Calculated properties

- InTlS (space group #157): r²SCAN+rVV10, harmonic ω_min at cell-doubling q-points (r2SCAN, negative if imaginary) 7 cm^-1, frequency of the top phonon branch at Γ at the r2SCAN level, ignoring LO-TO splitting 203 cm^-1, maximum phonon energy ħω_max (r²SCAN) 233 cm^-1, r2SCAN+vdW most imaginary phonon frequency (negative, or 0 if there are no imaginary modes) -57 cm^-1, lowest zone-centre optical mode frequency calculated with r2SCAN (negative if imaginary) -57 cm^-1